Simulation summary

Crystal, Symmetry, Case, Theory, Result, measured
Sb2Te3, No. 166, "nanosheet, 1 layer", r2SCAN meta-GGA, calculated lowest direct band-gap energy E_dir 1.043 eV, -
body-centered cubic Mo(311) surface, -, 4.7 Å film, DFT (PBEsol), work function 4.02 eV, Mo (Im-3m): work function = 4.24 eV (average value)
Cu2InAlO4(11-20) surface, No. 166, 4.6 Å film, r2SCAN meta-GGA, electron affinity 3.98 eV, -
VFeCoAl, No. 216, -, DFT-LDA, density of states within about 0.2 eV of the Fermi energy 0.953 states/eV per atom; average electron speed at the Fermi level 1.633 10⁵ m/s; spin polarisation near the Fermi level 53.38 %; largest on-site spin moment 0.496 μ_B, -
SrCd2P2, -, "(0001) surface slab, about 15 Å thick (on the ordered crystal's own axes)", DFT (PBEsol), electron affinity 3.66 eV, -
ZnAg3, No. 194, "substitutional copper impurity at the zinc site (Cu_Zn), 25% Cu", DFT (PBEsol), density of states within about 0.4 eV of the Fermi energy 0.286 states/eV per atom, -
CuAlCr4S8, No. 119, "substitutional cadmium impurity at the chromium site (Cd_Cr), 1 in 8", PET-OMat-S (machine-learned potential), ΔE_sub 1.58 eV, -
Ti4CN3, No. 164, -, RPBE, density of states within about 0.4 eV of the Fermi energy 0.289 states/eV per atom, -